DFT results

| crystal | space group | case | method | heat of formation [eV atom⁻¹] |
|---|---|---|---|---|
| Cd2Ga3P3Se2 | Cmc21 | no spin | r2SCAN+rVV10 | -0.55 |